diamond cubic Si (space group Fd-3m), Au-C pair (Au_Si–C_i), charge -2, spin 1/2, about Cs symmetry, nucleus: Au with 5 Si at 2.42 to 2.52 Å, part of the defect, 3.48 Å from the atom with the most spin by DD-PBE0 on HSE06 geometries (remark: another electronic state than HSE06's) => net spin within the atom's Voronoi cell 0.101 electrons